Simulation summary

compound  space group  case  functional  remark  result
wurtzite GaN with Mg on 8.33% of the cation sites and O on 8.33% of the anion sites  -  stress-free, one quasi-random Ga44Mg4N44O4 cell  r2SCAN  not checked against measurements  c-axis longitudinal speed of sound under open-circuit conditions 7.99 km s⁻¹
O vacancy with added NH near the interface of amorphous Al2O3 on bixbyite In2O3(001)  -  0.0 Å into the bixbyite In2O3 from interface 1  HSE06  one site in one model; a metastable level; the glass itself may hold the carrier; this method missed its lab check  thermodynamic charge transition level ε(+2/+1) above the valence-band maximum of bixbyite In₂O₃ 0.89 eV; thermodynamic charge transition level ε(+1/0) above the valence-band maximum of bixbyite In₂O₃ 0.68 eV
W₅Si₃  I4/mcm, No. 140  off-center C on Si's site, the 8h Si site  PBEsol + defect scattering theory  not checked against measurements; spin-orbit coupling would change it  Tr(Δρ0)/(3c) (c → 0) 40.5 μΩ cm per at.%
Ni  Fm3̄m, No. 225  adsorbed atomic S on the (111) surface, unreconstructed, with the B step (close-packed, with a triangular microfacet), on the vicinal (332) surface with terraces 11.3 Å wide, one S per 7.3 Å of step, with S at the step, bonded to 1 Ni of the step's foot, 2 Ni of the step's edge and 2 Ni of the terrace  PBEsol  converged only to about 0.04 eV  change in work function (Φ − Φ_clean) 0.04 eV
gas-phase reaction Si(CH3)2(N(CH3)2)2 + SiCl(OSiH3)3 → SiCl(CH3)2(N(CH3)2) + Si(OSiH3)3(N(CH3)2)  -  second reactant: a molecular model of a chloride; surface modeled: silica  transition-state theory with Eckart tunneling on ωB97M-V//ωB97X-D3(BJ)  not checked against measurements; part of the path wasn't followed, so the barrier may be higher  common logarithm of the high-pressure limiting rate coefficient in cm³ molecule⁻¹ s⁻¹ at 100 °C -31.0; common logarithm of the high-pressure limiting rate coefficient in cm³ molecule⁻¹ s⁻¹ at 200 °C -28.3; common logarithm of the high-pressure limiting rate coefficient in cm³ molecule⁻¹ s⁻¹ at 300 °C -26.5; common logarithm of the high-pressure limiting rate coefficient in cm³ molecule⁻¹ s⁻¹ at 400 °C -25.2
CoCp2 adsorbed on Al/Co-terminated CoAl(110)  -  -  rev-vdW-DF2  the program warned about an electronic state  adsorption zero-point energy difference, adsorbed minus free state -0.02 eV; adsorbate net charge from Bader charge analysis 0.03 e; work function change upon adsorption at one adsorbate per 1.6 nm² -1.42 eV; highest unscaled harmonic adsorbate frequency ω_max 3152 1/cm
electron-induced heterolytic cleavage ZrF₄ → ZrF₃⁺ + F⁻ in the gas phase  -  -  CCSD(T)//ωB97X-D3(BJ)  not checked against measurements  minimum energy thermochemically required for the reaction at 0 K 11.34 eV
yttrium–tantalum neutral-atom pair in isolation  -  lowest electronic state found, spin-unrestricted  scalar-relativistic Hartree-Fock  unlike r2SCAN's  difference between the numbers of majority- and minority-spin electrons at 0.9 Å 0.00; difference between the numbers of majority- and minority-spin electrons at 1.4 Å 2; difference between the numbers of majority- and minority-spin electrons at 1.5 Å 2; difference between the numbers of majority- and minority-spin electrons at 1.6 Å 2; difference between the numbers of majority- and minority-spin electrons at 1.8 Å 2; difference between the numbers of majority- and minority-spin electrons at 2 Å 6